We ran r2SCAN0 on a cadmium atom occupying an indium lattice site in InAl4P2As3 (I-4m2, no. 119) (1 in 5) (remark: doubtful) and found that its total magnetic moment per cell is 1 μB. When a bismuth atom occupying a tellurium lattice site (site 2 of 2) in Ga8Te2Se5S (P1, no. 1) (1 in 4) is calculated with LDA (remark: doubtful: the moment doesn't fit the electron count, so bands are partly filled on this k-mesh), the total magnetic moment per cell is 0.556 μB and the maximum atom-resolved spin moment is 0.246 μB. When Pb substituting for Sb (site 2 of 3) in ScSb3Se3Te3 (Cm) (1 in 9) is calculated with vdW-DF-cx (remark: doubtful), the total magnetic moment per cell is 0.026 μB and the maximum atom-resolved spin moment is 0.002 μB. When an iron atom occupying a silicon lattice site in Mg2GeSiN4 (Pmn21, no. 31) (1 in 4) is calculated with r2SCAN, the total magnetic moment per cell is 4 μB and the maximum atom-resolved spin moment is 3.046 μB. When an arsenic atom occupying a phosphorus lattice site in H2MnPCO6 (C2/m, no. 12) (1 in 4) is calculated with r2SCAN+rVV10, the total magnetic moment per cell is 20 μB and the maximum atom-resolved spin moment is 4.421 μB. When a germanium atom occupying a sulfur lattice site (site 3 of 3) in HfS3 (P21/m, no. 11) (1 in 24) is calculated with PBEsol (remark: doubtful: the moment doesn't fit the electron count, so bands are partly filled on this k-mesh), the total magnetic moment per cell is 1.813 μB and the maximum atom-resolved spin moment is 0.775 μB. When a neutral magnesium vacancy defect in MgZn2O3 (P-3m1, no. 164) (24-atom cell) is calculated with r2SCAN, the total magnetic moment per cell is 2 μB and the maximum atom-resolved spin moment is 0.173 μB. We ran LDA on a vanadium atom occupying a tantalum lattice site (13-fold site) in a sheet of Ta2S (25% V) (remark: doubtful) and found that its total magnetic moment per cell is 0.103 μB and its maximum atom-resolved spin moment is 0.083 μB. We ran r2SCAN+rVV10 on Pb substituting for Al (site 1 of 2) in LiHAlPO5 (P-1) (1 in 4) and found that its total magnetic moment per cell is 1 μB and its maximum atom-resolved spin moment is 0.232 μB. We ran r2SCAN on a neutral nitrogen vacancy defect (3-fold site) in BSiPN4 (R3, no. 146) (56-atom cell) and found that its total magnetic moment per cell is 1 μB and its maximum atom-resolved spin moment is 0.111 μB. When a rhenium atom occupying a magnesium lattice site in akimotoite (MgSiO3) (1 in 14) is calculated with BLYP, the total magnetic moment per cell is 1 μB. We ran r2SCAN+D3(BJ) on a manganese atom occupying an indium lattice site (next to 1 In and 3 S) in In2Ga2SSe3 (P3m1, no. 156) (1 in 8) and found that its total magnetic moment per cell is 3.996 μB and its maximum atom-resolved spin moment is 4.140 μB.